crystal, symmetry, case, method, "index of refraction at λ = 589 nm (HSE06, if hν is below the direct bandgap)", HSE06 birefringence at 589 nm (if below the direct band gap)
NbO(PO4) (niobium oxide phosphate), "P4/n, tetragonal", wavelength: 589, "HSE06 with independent particles, at 589 nm", 1.93, 0.107